We ran rVV10 on CTe2 (space group Cmce) (at 4 GPa) and found that its bulk modulus B<sub>0</sub> is 25 GPa. When SrMg<sub>2</sub>Hg<sub>6</sub> (space group Immm) (+2.4% (001) biaxial strain) is calculated with DFT-PBEsol (remark: doubtful), the elastic strain energy is 3.840 meV/atom.